Simulation summary

At the PBEsol level, GaAuYMg in F-43m (ε_[110] = -1%, uniaxial) shows a lowest Γ-point phonon frequency excluding acoustic modes (imaginary reported as negative) of 85.53 cm-1.
At the r²SCAN level, CaCd2Zn2Te5 in R3m shows an average volume per atom of 34.0 Å³/atom.
According to PBEsol, Cu2SnGeAs4 in I-4 has an average volume per atom of 22.2 Å³/atom.
At the LDA level, B2 ZrCo in Pm-3m (remark: not the ground state) shows a net spin moment of 0.00 μB/atom.
At the PBEsol level, SnHgCdGeAs$_{4}$ in I-4 shows a density of states N(E) averaged over approximately E$_{F}$ ± 0.4 eV of 0.181 states/eV per atom, a VRH shear modulus G of 22.58 GPa, an isotropic Young's modulus in the Voigt–Reuss–Hill (VRH) scheme of 59.88 GPa, a highest phonon frequency at q = 0 for the cell used in the calculation of 252.2 cm-1, a mixing enthalpy with respect to I-42m Cd$_{2}$SnGeAs$_{4}$ and I-42m Hg$_{2}$SnGeAs$_{4}$ of 0.997 meV per atom and a ν$_{VRH}$ of 0.326.
According to EAM (force field), W$_{5}$AlTa$_{4}$ in P4/mmm (remark: without LO-TO splitting) has a highest phonon wavenumber at q = 0 (without LO–TO splitting) of 267 cm-1.
At the SevenNet-l3i5 (machine-learned potential) level, AgHg2ScSe4 in I-42m, No. 121 shows an average volume per atom of 29.7 Å³/atom.
According to r²SCAN, Fe$_{4}$YMg in F-43m has a formation energy per atom of 0.07 eV/atom.
At the MACE-MPA-0 (machine-learned potential) level, ErOF (erbium oxyfluoride) in P4/nmm shows an average volume per atom of 11.5 Å³/atom.
At the HSE06 level, LaGeNO$_{2}$ in Imma shows a calculated energy gap of 2.24 eV.
According to LDA, Ag$_{2}$MgBa in R-3m has an average volume per atom of 26.2 Å³/atom.
According to GFN1-xTB (tight binding), cubic BAs in F-43m (+2% biaxial strain in the (110) plane, other dimensions held) has a lowest Γ-point phonon frequency excluding acoustic modes (imaginary reported as negative) of 657.4 cm-1.
According to PBEsol, Al$_{3}$GaTi$_{2}$ in Cmmm (remark: without LO-TO splitting) has a highest phonon wavenumber at q = 0 (without LO–TO splitting) of 344 cm-1.
According to optB88-vdW, Li2LaBiTe4 in P2/m (remark: doubtful: it includes the strain energy of another functional's geometry) has a formation energy per atom of -0.98 eV/atom.
According to r²SCAN, Sn2Ge2STe3 in R3m (+3% biaxial strain in the (0001) plane) has an average volume per atom of 29.3 Å³/atom.
At the LDA level, WSi$_{3}$C$_{4}$ in Amm2 shows a density of states N(E) averaged over approximately E$_{F}$ ± 0.2 eV of 0.418 states/eV per atom.